Simulation summary

At the r²SCAN level, a GaYSr2S5(0 1 0) slab in Cmc21, #36 (S-terminated, with S beneath) shows an outward relaxation of surface S atoms relative to the slab center of -0.12 Å. At the r²SCAN level, a Mo6HgS8(11-20) slab in R-3, #148 (S-terminated, with MoS beneath) shows an outward relaxation of surface S atoms relative to the slab center of 0.08 Å. At the r2SCAN+rVV10 level, the (001) surface of AgC2S2O6F6 in P-1 (ending in 2 F over F) shows an outward relaxation of surface F atoms relative to the slab center of 0.00 Å. According to r2SCAN+rVV10, a germanium(II) sulfide(1 0 1) slab in P4/nmm, #129 (Ge-terminated, with S beneath) has an outward relaxation of surface Ge atoms relative to the slab center of -0.26 Å. At the r²SCAN level, the (001) surface of LaVOSe2 in C2/m (ending in half a plane of Se over half a plane of V, half a plane of Se and LaSe) shows an outward relaxation of surface Se atoms relative to the slab center of -0.15 Å. According to r²SCAN, a NdP5(0 1 0) slab in P21/m, #11 (terminated by half a layer of NdP, with P beneath) has an outward relaxation of surface Nd atoms relative to the slab center of -0.58 Å and an outward relaxation of surface P atoms relative to the slab center of 0.20 Å. According to r²SCAN, a copper metagermanate(1 0 -2) slab in P21/c, #14 (O-terminated, with CuGeO beneath) has an outward relaxation of surface O atoms relative to the slab center of -0.26 Å. According to r²SCAN, a gallium monophosphide(1 1 0) slab (GaP-terminated, with GaP beneath) has an outward relaxation of surface Ga atoms relative to the slab center of -0.42 Å and an outward relaxation of surface P atoms relative to the slab center of 0.19 Å.